- the gas-phase ligand exchange Sb(N(CH3)2)3 + Al(CH3)3 → Sb(N(CH3)2)2(CH3) + Al(N(CH3)2)(CH3)2: ωB97X-D3(BJ) new Sb–C bond length in the first product 2.13 Å, Mayer's bond order for the new antimony-carbon bond in the first-listed product 1.08, Sb Hirshfeld charge (first product) 0.40 e, length of the new aluminum–nitrogen bond in the second reaction product 1.78 Å, Mayer bond index for the Al-N bond formed in the second product 1.14, partial atomic charge of aluminum in the second product (Hirshfeld method) 0.57 e